{"compound": "TiRuO4", "space_group": "I41md", "method": "r²SCAN+U", "modulus of elasticity in shear [GPa]": 106, "Young's modulus E [GPa]": 279}